Computed values

r2SCAN run on Nb4GeC2Sb (P-6m2), (11-20) surface, 6.5 Å film finished: surface formation energy = 2.07 J/m^2
r²SCAN+rVV10 run on beta-GaAgO2, (100) face, 5.5 Å thick film (remark: doubtful: it includes the strain energy of another functional's geometry) finished: surface formation energy = 1.09 J/m^2
r2SCAN run on tetragonal Ti2YS4I (P4/mmm), (101) face, 12.4 Å thick film finished: surface formation energy = 0.27 J/m^2
PBEsol run on Fe5Co3Pd2 (P4/mmm), (110) surface, 7.7 Å film finished: surface formation energy = 2.42 J/m^2
BEEF-vdW run on SrIrCoB2 (I-4m2), (100) surface, 3.7 Å film (remark: doubtful: it includes the strain energy of another functional's geometry) finished: surface formation energy = 1.75 J/m^2
HSE06 run on Zn3SSe2 (Cc), (010) surface, 17.6 Å film finished: surface formation energy = 0.41 J/m^2
LDA run on Ca3Ir2Zn3 (Cmcm), (001) surface, 14.8 Å film (remark: doubtful: it includes the strain energy of another functional's geometry) finished: surface formation energy = 1.30 J/m^2
HISS run on monoclinic BaSbAs (P21/m), (010) face, 4.3 Å thick film (remark: doubtful: it includes the strain energy of another functional's geometry) finished: surface formation energy = 0.50 J/m^2
LDA run on YWO4 (Cmmm), (010) surface, 6.9 Å film (remark: doubtful: it includes the strain energy of another functional's geometry) finished: surface formation energy = 0.83 J/m^2
LDA run on rhombohedral BiCa2Sb (R3m), (11-20) face, 7.3 Å thick film (remark: doubtful: it includes the strain energy of another functional's geometry) finished: surface formation energy = 0.75 J/m^2
HISS run on tetragonal Mo2Nb (I4/mmm), (110) face, 13.4 Å thick film (remark: doubtful: it includes the strain energy of another functional's geometry) finished: surface formation energy = 3.28 J/m^2
BLYP run on Co5GeSi4 (P4/m), (110) surface, 18.1 Å film (remark: doubtful: it includes the strain energy of another functional's geometry) finished: surface formation energy = -0.15 J/m^2
r2SCAN run on In4GaTe3Se2 (R3m), (010) surface, 4.2 Å film (remark: doubtful: it includes the strain energy of another functional's geometry) finished: surface formation energy = 0.15 J/m^2
HISS+SOC run on Ca3PtAl3Sn2 (P-62m), (10-10) surface, 18.8 Å film (remark: doubtful: it includes the strain energy of another functional's geometry) finished: surface formation energy = 0.93 J/m^2
PET-MAD-S 1.6 (machine-learned potential) run on Hf2GaC (R-3m), (11-20) surface, 4.9 Å film finished: surface formation energy = 2.45 J/m^2
r2SCAN run on tetragonal Sn3CdTe4 (P4/mmm), (110) face, 15.5 Å thick film finished: surface formation energy = 0.21 J/m^2
LDA run on orthorhombic ScAsTe (Pnma), (010) face, 9.7 Å thick film (remark: doubtful: it includes the strain energy of another functional's geometry) finished: surface formation energy = 1.16 J/m^2
optB88-vdW run on tetragonal PtCo2Rh (I-4m2), (100) face, 5.5 Å thick film (remark: doubtful: it includes the strain energy of another functional's geometry) finished: surface formation energy = 2.57 J/m^2
SCAN+rVV10 run on rock-salt RaO, (110) face, 10.0 Å thick film (remark: doubtful: it includes the strain energy of another functional's geometry) finished: surface formation energy = 0.93 J/m^2
MACE-MPA-0 (machine-learned potential) run on orthorhombic CuPt2Hf (Pmmn), (100) face, 9.1 Å thick film finished: surface formation energy = 1.45 J/m^2
PBEsol run on hexagonal Ni6MgGe6 (P6/mmm), (10-11) face, 11.4 Å thick film finished: surface formation energy = 1.25 J/m^2
PBEsol+D3 run on orthorhombic InCuS2 (Pnma), (100) face, 19.2 Å thick film (remark: doubtful: it includes the strain energy of another functional's geometry) finished: surface formation energy = 0.76 J/m^2
PBEsol run on monoclinic Sn2Au (C2/c), (001) face, 6.4 Å thick film finished: surface formation energy = 0.65 J/m^2
vdW-DF3-opt1 run on orthorhombic Sc2Se (Pnma), (100) face, 10.8 Å thick film (remark: doubtful: it includes the strain energy of another functional's geometry) finished: surface formation energy = 1.10 J/m^2
N12 run on YPtAg2 (I4/mmm), (100) surface, 6.0 Å film (remark: doubtful: it includes the strain energy of another functional's geometry) finished: surface formation energy = 1.48 J/m^2
r²SCAN+D3(BJ)-ATM run on MgSc5Se6 (C2/m), (010) surface, 5.7 Å film (remark: doubtful: it includes the strain energy of another functional's geometry) finished: surface formation energy = 1.12 J/m^2
MACE-MPA-0 (machine-learned potential) run on Fe2CoNi (R3m), (11-20) surface, 6.2 Å film (remark: doubtful: the cells may differ in a second way, such as a distortion that only some of them made, so their differences needn't come from the stated change) finished: surface formation energy = 2.36 J/m^2
HSE06 run on tetragonal BiAgSTe (P4/nmm), (100) face, 4.7 Å thick film (remark: doubtful: it includes the strain energy of another functional's geometry) finished: surface formation energy = 0.11 J/m^2
WC run on Cs2Ga3 (I4/mmm), (101) surface, 17.3 Å film (remark: doubtful: it includes the strain energy of another functional's geometry) finished: surface formation energy = 0.15 J/m^2
r²SCAN+rVV10 run on MnGa2O4 (C2/m), (110) surface, 5.7 Å film (remark: not the ground state) finished: surface formation energy = 1.16 J/m^2
PET-MAD-S 1.6 (machine-learned potential) run on tetragonal IrTaCa (P4/nmm), (100) face, 4.5 Å thick film finished: surface formation energy = 1.48 J/m^2
rev-vdW-DF2 run on monoclinic Sn2GaNb5 (C2/c), (001) face, 11.5 Å thick film (remark: doubtful: it includes the strain energy of another functional's geometry) finished: surface formation energy = 1.93 J/m^2